the gas-phase dissociative ionization e⁻ + GeHEt2 → GeEt2 + H⁺ + 2 e⁻; B2GP-PLYP-D3(BJ)//ωB97X-D3(BJ) (remark: not checked against measurements); thermochemical threshold E_th(0 K) 15.86 eV
chlorinated monoclinic HfO2(-111), with 2.3 terminal Cl and 6.9 bridging Cl per nm², one impact of a neutral 25 eV Ar atom, incident along the normal, aimed at a point 0.1 Å from the highest atom, which is Cl, on a line that passes 0.07 Å from Cl 2.1 Å above the top and 0.70 Å from Hf 0.2 Å below the top, slab at 0 K, depths below the host's highest atom, negative above it; r²SCAN molecular dynamics (remark: one trajectory, not a mean); distance between the projectile and the closest atom at time 78.6 fs 3.62 Å; distance between the projectile and the closest atom at time 115.4 fs 3.64 Å; distance between the projectile and the closest atom at time 154.4 fs 3.81 Å; distance between the projectile and the closest atom at time 193.4 fs 3.98 Å
the gas-phase dissociative electron attachment e⁻ + SeCl(OEt) → Se(OEt) + Cl⁻; ωB97M-V//ωB97X-D3(BJ) (remark: not checked against measurements); thermochemical threshold E_th(0 K) -0.94 eV
2H-MoSe₂ (P63/mmc) doped on the Se site to As/(As + Se) = 6.25% (2.0×10²¹ cm⁻³), layered bulk, neutral dopants in a periodic supercell, undoped r2SCAN+rVV10 lattice parameters, without SOC; LAK on r²SCAN+rVV10 geometries (remark: the same calculation in HSE06 missed its lab check); theoretical Δ(E_C − E_V) on doping for the host-like band edges -0.219 eV
excess boron atom in a-Ta₂N, mean over sampled cells, zero-point vibrations neglected; DFT (r2SCAN) (remark: not checked against measurements; an unconverged hop may be higher; for H in metallic glasses such barriers are mostly above the measured ones; a learned potential made the glass); activation energy of permeation (per atom, from α-rhombohedral B) 1.70 eV; activation energy of the diffusion coefficient 3.19 eV
gas-phase dissociation GaCl(NMe2)2⁺ → GaCl(NMe2) + NMe2⁺; ωB97M-V//ωB97X-D3(BJ) (remark: not checked against measurements; a ground state's spin is unsure; the ion is taken intact, though it has a lower isomer); dissociation energy at 0 K 4.11 eV
the gas-phase dissociative electron attachment e⁻ + HfF2Cl2 → HfFCl2 + F⁻; PBE0-D3(BJ)//ωB97X-D3(BJ) (remark: not checked against measurements); thermochemical threshold E_th(0 K) 3.51 eV
SiMe3(NHSiMe3) adsorbed on β-Si3N4(0001) with 6.0 OH and 6.0 NH per nm², non-dissociative adsorption, θ = 0.67 nm⁻²; r²SCAN+rVV10 (remark: the surface is metastable, as it has a lower form); adsorption-induced deformation energy of the surface 0.18 eV; ΔE_def of the adsorbate 0.09 eV; interaction energy (E_int) of the distorted fragments, adsorbate and surface -1.13 eV; dispersion component of the adsorption energy from the nonlocal correlation functional -0.50 eV